Computed values

amorphous InGaZnO4, O atom (neighbours Ga at 1.89 Å (which has 4 O), Ga at 1.90 Å (4 O), In at 2.28 Å (6 O)), no defects, quench #5, broadening = 1 eV, energy calibrated to expt. ZnO peak / LAK with a full core hole on r2SCAN geometries (remark: such values missed their lab check; a learned potential made the glass) / onset of the O K-edge absorption (where the cross-section reaches 0.25 Mb) 532.36 eV / centroid of the O K-edge absorption (over 528 to 548 eV) 538.41 eV / peak energy of the O K-edge absorption (1st of 3 peaks) 534.6 eV / peak energy of the O K-edge absorption (2nd of 3 peaks) 538.2 eV / peak energy of the O K-edge absorption (3rd of 3 peaks) 545.8 eV